{"formula": "monoclinic K2NaSbF6", "sg": "P21/c", "xc": "r2SCAN shifted to the HSE06 gap", "RI (long-wavelength limit)": 1.56, "electronic contribution to the dielectric constant": 2.42, "refractive index at a wavelength of 589 nm": 1.58, "birefringence Δn at long wavelengths": 0.004, "birefringence at 589 nm": 0.004, "Abbe's number": 31}
{"formula": "rhombohedral ZnSc2GeO6", "sg": "R3", "xc": "r2SCAN shifted to the HSE06 gap", "RI (long-wavelength limit)": 1.98, "electronic contribution to the dielectric constant": 3.92, "refractive index at a wavelength of 589 nm": 2.01, "birefringence Δn at long wavelengths": 0.039, "birefringence at 589 nm": 0.041, "Abbe's number": 41}
{"formula": "rhombohedral Na3In3VCl8", "sg": "R-3m", "xc": "r2SCAN+U+rVV10 shifted to the HSE06 gap", "RI (long-wavelength limit)": 1.91, "electronic contribution to the dielectric constant": 3.65, "refractive index at a wavelength of 589 nm": 1.99, "birefringence Δn at long wavelengths": 0.039, "birefringence at 589 nm": 0.020, "photon energy at which the direct absorption coefficient reaches 1 μm⁻¹ [eV]": 2.86}
{"formula": "tetragonal Nb2Rh2InBi", "sg": "I-42d", "xc": "r2SCAN shifted to the HSE06 gap", "RI (long-wavelength limit)": 4.60, "electronic contribution to the dielectric constant": 21.2, "refractive index at a wavelength of 589 nm": 6.63, "birefringence Δn at long wavelengths": 0.009, "birefringence at 589 nm": 0.238, "photon energy at which the direct absorption coefficient reaches 1 μm⁻¹ [eV]": 1.27}
{"formula": "tetragonal BiCu2O4", "sg": "I41/a", "xc": "r2SCAN shifted to the HSE06 gap", "RI (long-wavelength limit)": 3.13, "electronic contribution to the dielectric constant": 9.77, "refractive index at a wavelength of 589 nm": 3.45, "birefringence Δn at long wavelengths": 0.675, "birefringence at 589 nm": 0.731, "photon energy at which the direct absorption coefficient reaches 1 μm⁻¹ [eV]": 1.53}
{"formula": "orthorhombic TlCuNpS3", "sg": "Cmcm", "xc": "r2SCAN shifted to the HSE06 gap", "RI (long-wavelength limit)": 2.69, "electronic contribution to the dielectric constant": 7.26, "refractive index at a wavelength of 589 nm": 3.25, "birefringence Δn at long wavelengths": 0.298, "birefringence at 589 nm": 0.756, "photon energy at which the direct absorption coefficient reaches 1 μm⁻¹ [eV]": 2.03}
{"formula": "hexagonal LaTeF", "sg": "P-6m2", "xc": "r2SCAN shifted to the HSE06 gap", "RI (long-wavelength limit)": 2.62, "electronic contribution to the dielectric constant": 6.87, "refractive index at a wavelength of 589 nm": 2.87, "birefringence Δn at long wavelengths": 0.178, "birefringence at 589 nm": 0.341, "photon energy at which the direct absorption coefficient reaches 1 μm⁻¹ [eV]": 1.45}
{"formula": "orthorhombic BaCuPo2O7", "sg": "Ama2", "xc": "r2SCAN shifted to the HSE06 gap", "RI (long-wavelength limit)": 2.32, "electronic contribution to the dielectric constant": 5.40, "refractive index at a wavelength of 589 nm": 2.64, "birefringence Δn at long wavelengths": 0.288, "birefringence at 589 nm": 0.436, "photon energy at which the direct absorption coefficient reaches 1 μm⁻¹ [eV]": 1.67}